Calculated properties

interfacial diffusion of Ga along the N-terminated Cu(111)–TiN(111) coincidence boundary, 4:3 heterointerface supercell, azimuthal angle 30°, misfit strain of -2.4% and -2.4% accommodated in TiN; DFT-r2SCAN (remark: this method missed its lab check; an idealized interface); relative stability of substitutional Ga (energy above the lowest-energy Ga state there) 0.00 eV; relative stability of the Ga_Cu–V_Cu pair (energy above the most stable Ga state there) 0.14 eV
Ga diffusion along the coincident-site Cu(111)/TaN(0001) heterointerface (N-terminated, WC-type TaN), 4:3 heterointerface supercell, azimuthal angle 30°, misfit strain of -0.6% and -0.6% accommodated in TaN; RPBE (remark: the same calculation in r2SCAN missed its lab check; an idealized interface); relative stability of substitutional Ga (energy above the lowest-energy Ga state there) 0.00 eV; relative stability of the Ga_Cu–V_Cu pair (energy above the most stable Ga state there) 0.13 eV